Calculated properties

Calculations on the TiO2 (rutile) (111)[1-10] STGB with DFT (r2SCAN) (remark: may depend on the cell's size) yield a shortest O-O distance of 2.54 Å, a shortest O-Ti distance of 1.78 Å and a shortest Ti-Ti distance of 2.85 Å.